Simulation summary

r2SCAN predicts that tetragonal intermetallic CrFePt2 (space group P4/mmm) has a density of 14.55 g/cm³, an energy above competing phases of 23 meV/atom, a cohesive energy of 5.25 eV/atom and a states at Fermi level of 0.76 per eV per atom.
r²SCAN+rVV10 gives trigonal TlBiGeTe3 (space group P-3m1) a density of 7.52 g/cm³, a cohesive energy of 2.92 eV/atom and a states at Fermi level of 0.137 per eV per atom.